otherwise adsorbate-free Si(001)-2×1 at −1.5% in-plane strain, reaction GeH3* → GeH2* + H* (decomposition of an adsorbed fragment; the group's H moves to a surface Si atom that is three or more bonds from its site, and its Ge atom bonds to a surface Si atom that is bonded to its site) at the two atoms of one dimer (Si-GeH3 and Si-H), 2.29 nm² cell by HSE06-D3(BJ)//r²SCAN+rVV10 (remark: not checked against measurements; its electronic state is in doubt) -> best-site reaction energy to the product, among the sites sampled -1.02 eV
AlN, defect pair of substitutional Hf on the Al site and substitutional O on the N site, charge +1, spin 1/2, about C1 symmetry, nucleus: Hf with 3 N at 1.99 to 2.10 Å and 1 O at 2.13 Å, part of the defect and with the most spin by DD-PBE0 on HSE06 geometries -> integrated spin magnetization in the atom's Voronoi volume 0.344 electrons
gaseous CBr2I, name: dibromoiodomethyl radical by binary-encounter-Bethe (BEB) theory on G0W0 levels//ωB97X-D3(BJ) (remark: not checked against measurements) -> total electron-impact ionization cross section at 70 eV 15.8 Å², total electron-impact ionization cross section at 100 eV 14.6 Å², total electron-impact ionization cross section at 200 eV 10.8 Å², total electron-impact ionization cross section at 500 eV 6.03 Å², total electron-impact ionization cross section at 1000 eV 3.57 Å²
In2O3 in the amorphous phase, O atom (neighbours In at 2.07 Å (which has 5 O), In at 2.15 Å (5 O), In at 2.21 Å (6 O), In at 2.30 Å (6 O)), defect-free, quenched sample 5, 1 eV broadening, energy scale calibrated to ZnO's measured peak by r²SCAN with half a core hole (remark: not checked against measurements; a learned potential made the glass) -> X-ray absorption cross-section σ at O K-edge peak 1 of 2 1.03 Mb, absolute height of the 2nd of 2 peaks in the oxygen K-edge absorption spectrum 0.81 Mb
an O vacancy with added N near the interface of amorphous HfO2 on amorphous InGaZn4O7, 0.9 Å into the amorphous InGaZn4O7 from interface 2 by HISS (remark: one site in one model; a nearby site is lower; a lower state of another sort isn't counted; a lower structure may be missing; the defect moves or rebonds away from this site; includes a wider rearrangement of the stack; not checked against measurements) -> binding energy with respect to atomic N (positive = exothermic binding) at EF = EV + Eg/2 of amorphous InGaZn4O7 7.25 eV
clean aluminum (111) surface, ordered monolayer of the alkyne C12H5F17 (R-C≡CH → RCC* + ½ H2, R = 1H,1H,2H,2H-perfluorodecyl), 2.9 molecules per nm², 1 per cell by optB88-vdW on rev-vdW-DF2 geometries (remark: this kind of calculation missed its lab check; such changes were mostly too negative; noisy by about 0.05 eV; a thicker slab binds a little more weakly) -> coating-induced work function change 0.42 eV
SiO2/Si3N4 interface, Si dangling bond (backed by three N) with Al in place of the Si (charge -3; spin moment 1 μB; 2.1 Å into the amorphous Si3N4 from the interface; nearest its centre are Al at 0.0 Å, N at 1.8 Å and N at 1.8 Å) in a stack by PBEsol on HSE06 geometries (remark: atoms' shifts narrowly missed their lab check; one small model of the interface) -> defect-induced initial-state Si 2p binding-energy shift averaged over 2 atoms 3.2 Å from the defect center -1.92 eV, initial-state contribution to the defect-induced Si 2p binding-energy shift of an atom 3.3 Å from the defect's center -1.67 eV, initial-state contribution to the defect-induced O 1s binding-energy shift of an atom 3.5 Å from the defect's center -1.35 eV, defect-induced initial-state N 1s binding-energy shift averaged over 2 atoms 3.5 Å from the defect center -1.52 eV, defect-induced initial-state N 1s binding-energy shift averaged over 2 atoms 3.6 Å from the defect center -1.54 eV
ZnSe, defect pair of substitutional Al on the Zn site and substitutional Li on the Zn site, charge 0, atom: Se with 1 Al at 2.37 Å, 2 Zn at 2.46 Å and 1 Li at 2.51 Å, 2.4 Å from the defect by HSE06 ΔSCF on r²SCAN geometries (remark: such values missed their lab check, which had only other elements) -> Se 3d core-level shift relative to the perfect crystal 0.06 eV
1st TS for Zr-O cleavage with HF2⁻(aq) as the etching species and the Zr(OH)3-OZr(OH)3 cluster standing in for ZrO2, no further explicit waters, etchant at 1 mol/L, a path on which the metal first binds the new group; at this point: Zr-F forms and H transfer by ωB97M-V/SMD//B3LYP-D4 -> bond order (Wiberg) of the Zr–O linkage to the departing fragment 0.91, IAO partial charge of the central Zr 1.79 e, leaving O atom charge (IAO) -0.85 e, forming-bond Zr–F Wiberg index 0.05
monoclinic HfO2(-111) hydroxylated to 2.3 terminal OH/nm² and 2.3 bridging OH/nm², reaction OH* + EtOH → OEt* + H2O (surface group's replacement), 1.31 nm² cell by r²SCAN+rVV10 (remark: the saddle covers only part of the step; charges from the smooth valence density) -> net Bader charge of the reacting Hf at the TS 2.67 e, net Bader charge of the reacting H at the TS 0.69 e
Hf(cyclo[CCHCHCHCH])Cp adsorbed on Si-terminated HfSi(210) (axes b < c < a) by r²SCAN+rVV10//rev-vdW-DF2 (remark: the same calculation in rev-vdW-DF2 missed its lab check) -> formation energy referenced to solid Hf and gas-phase CH4 and H2 9.98 eV
rutile SnO2, substitutional Cr on the Sn site, charge +1, spin 1/2, about D2h symmetry, nucleus: Sn with 6 O at 2.06 to 2.09 Å, 5.87 Å from the atom with the most spin, mean of 4 alike by r²SCAN on HSE06 geometries (remark: the ground state is unsure) -> integrated spin magnetization in the atom's Voronoi volume 0.000 electrons